Formula & Case & Theory & Remark & Segregation energy ΔE$_{seg}$ from a bulk Cu substitutional site (negative if bound) [eV] \\
\hline
Co at the [001] Σ13 (510) symmetric tilt grain boundary in fcc Cu & Cu substitutional site, 3.5 Å off the boundary plane, 1 solute/0.98 nm² & r2SCAN meta-GGA & this method missed its lab check & 0.01 \\